First-principles data

HfNbTaTiC4 (#2) by MACE-MPA-0 (machine-learned potential) -> G_Hill 209.0 GPa, VRH-averaged elastic modulus E 510.4 GPa, maximum zone-centre phonon frequency ω_max of the modelled cell 725.9 cm^-1, enthalpy of mixing ΔH_mix from the C2/m end members HfNbTi2C4 and HfNbTa2C4 -16.14 meV/atom, isotropic Poisson ratio (VRH) 0.221, longitudinal wave velocity of the polycrystalline aggregate 7.619 km s⁻¹
Ba2TaAs3 (Cmcm) by PET-OMAD-S (machine-learned potential) (remark: doubtful: it relaxed to a cell whose proportions differ from the given one's by over 8%) -> G_Hill 24.83 GPa, VRH-averaged elastic modulus E 63.35 GPa, isotropic Poisson ratio (VRH) 0.276, longitudinal wave velocity of the polycrystalline aggregate 3.453 km s⁻¹, transverse elastic wave velocity in the polycrystal 1.921 km s⁻¹, Debye temperature from elastic wave velocities 209.8 K
FeCo4Pd5PtCu (#6) by EAM (force field) -> G_Hill 58.85 GPa, VRH-averaged elastic modulus E 159.9 GPa, maximum zone-centre phonon frequency ω_max of the modelled cell 256.6 cm^-1, enthalpy of mixing ΔH_mix from the Pmm2 end members FeCo4Pt6Cu and FeCo4Pd6Cu 1.046 meV/atom, isotropic Poisson ratio (VRH) 0.358, longitudinal wave velocity of the polycrystalline aggregate 4.838 km s⁻¹
BaMgO2 (#152) by HSE06 -> G_Hill 43.26 GPa, VRH-averaged elastic modulus E 111.2 GPa, elastic stiffness c11 144.2 GPa, elastic stiffness c12 63.36 GPa, elastic stiffness c13 55.23 GPa, elastic stiffness c33 140.5 GPa
NaLiMgCoF6 (#146) by PBEsol -> G_Hill 33.73 GPa, VRH-averaged elastic modulus E 88.07 GPa, elastic stiffness c11 120.4 GPa, elastic stiffness c12 53.13 GPa, elastic stiffness c13 54.13 GPa, elastic stiffness c33 115.2 GPa
Ga8P4AsNSb2 (#8) by PET-OMat-S (machine-learned potential) -> G_Hill 32.16 GPa, VRH-averaged elastic modulus E 82.48 GPa, maximum zone-centre phonon frequency ω_max of the modelled cell 504.2 cm^-1, enthalpy of mixing ΔH_mix from the P3m1 end members Ga4P2AsSb and Ga4P2NSb -5.034 meV/atom, isotropic Poisson ratio (VRH) 0.282, empirical Vickers hardness estimate 4.857 GPa
Sc6In2O (#225) by SevenNet-l3i5 (machine-learned potential) -> G_Hill 33.69 GPa, VRH-averaged elastic modulus E 87.56 GPa, elastic stiffness c11 109.5 GPa, elastic stiffness c12 54.47 GPa, elastic stiffness c44 38.55 GPa, isotropic Poisson ratio (VRH) 0.300
ScAlN2 (#26) by r2SCAN (remark: doubtful: it relaxed to a cell whose proportions differ from the given one's by over 8%) -> G_Hill 55.96 GPa, VRH-averaged elastic modulus E 150.2 GPa, isotropic Poisson ratio (VRH) 0.342, longitudinal wave velocity of the polycrystalline aggregate 8.277 km s⁻¹, transverse elastic wave velocity in the polycrystal 4.053 km s⁻¹, Debye temperature from elastic wave velocities 589.0 K
Cu3SbS4 (P-43m) by PET-OMAD-S (machine-learned potential) -> G_Hill 21.10 GPa, VRH-averaged elastic modulus E 57.97 GPa, elastic stiffness c11 93.26 GPa, elastic stiffness c12 68.12 GPa, elastic stiffness c44 29.86 GPa, isotropic Poisson ratio (VRH) 0.374
CaO by r2SCAN -> G_Hill 82.03 GPa, VRH-averaged elastic modulus E 199.5 GPa, elastic stiffness c11 231.9 GPa, elastic stiffness c12 59.60 GPa, elastic stiffness c44 79.41 GPa, isotropic Poisson ratio (VRH) 0.216 [observed: shear modulus 80.59 GPa (B1), Young's modulus 181 GPa (polycrystal, 273 K), C11 220.5 GPa (single crystal, 300 K, resonant ultrasound spectroscopy), C12 60 GPa (lime, single crystal, 298 K), C44 83 GPa, Poisson's ratio 0.23]
CsKSe (#129) by PET-OMat-S (machine-learned potential) -> G_Hill 5.88 GPa, VRH-averaged elastic modulus E 15.46 GPa, elastic stiffness c11 23.72 GPa, elastic stiffness c12 4.96 GPa, elastic stiffness c13 11.33 GPa, elastic stiffness c33 22.88 GPa
In7GaSe5S3 (#6) by SevenNet-0+D3(BJ) (machine-learned potential) -> G_Hill 13.56 GPa, VRH-averaged elastic modulus E 35.71 GPa, isotropic Poisson ratio (VRH) 0.317
CaPd4Ga6 (#187) by PET-OMat-S (machine-learned potential) -> G_Hill 16.73 GPa, VRH-averaged elastic modulus E 47.36 GPa, elastic stiffness c11 110.3 GPa, elastic stiffness c12 84.94 GPa, elastic stiffness c13 87.25 GPa, elastic stiffness c33 102.9 GPa
LaCuSTe (P21/c) by r2SCAN -> G_Hill 34.49 GPa, VRH-averaged elastic modulus E 87.92 GPa, isotropic Poisson ratio (VRH) 0.275, longitudinal wave velocity of the polycrystalline aggregate 4.187 km s⁻¹, transverse elastic wave velocity in the polycrystal 2.334 km s⁻¹, Debye temperature from elastic wave velocities 269.2 K
CoNi3Cu2 (#164) by PET-OMat-S (machine-learned potential) -> G_Hill 77.59 GPa, VRH-averaged elastic modulus E 203.2 GPa, elastic stiffness c11 311.8 GPa, elastic stiffness c12 124.6 GPa, elastic stiffness c13 100.9 GPa, elastic stiffness c33 320.6 GPa
AgInTeSe (#24) by r2SCAN -> G_Hill 13.74 GPa, VRH-averaged elastic modulus E 37.44 GPa, enthalpy of mixing ΔH_mix from the I-42d end members AgInTe2 and AgInSe2 11.86 meV/atom, isotropic Poisson ratio (VRH) 0.362, longitudinal wave velocity of the polycrystalline aggregate 3.323 km s⁻¹, transverse elastic wave velocity in the polycrystal 1.545 km s⁻¹